According to r2SCAN, Si-site As impurity at the basal 90° Shockley partial dislocation with C core in SiC (No. 186) (4H polytype, Burgers vector 1/3⟨1-100⟩, line along ⟨11-20⟩, glide plane (0001), core structure: glide set, with the single-period reconstruction, one defect per 12.3 Å of line) (remark: not checked against measurements) has a transition level above the bulk valence band (+1/-1, at the core) of 1.83 eV. At the harmonic transition-state theory on optB88-vdW//rev-vdW-DF2 level, *CH3OH → *CH3O + *H on the Al/Ru-terminated RuAl(110) facet (remark: the same calculation in rev-vdW-DF2 missed its lab check on barriers) shows a log10 of the forward rate constant in s⁻¹ (200 °C) of 9.5, a log10 of the forward rate constant in s⁻¹ (300 °C) of 10.1, a log10 of the forward rate constant in s⁻¹ (400 °C) of 10.6, a log10 of the backward rate constant in s⁻¹ (300 °C, per site at unit coverages) of 0.9 and a log10 of the reaction probability per collision from the gas (300 °C) of -0.4.